Computed values

Task: estimate the DFT-r2SCAN result for CrAsP in C2/m.
Answer: Poisson's ratio 0.11, K 86.7 GPa and universal anisotropic index 0.63

Q: What does DFT-r2SCAN give for the Ca-Cu-Ga compound Ca3Cu2Ga9 in Immm?
A: The Poisson's ratio is 0.20 and the universal anisotropic index is 0.24.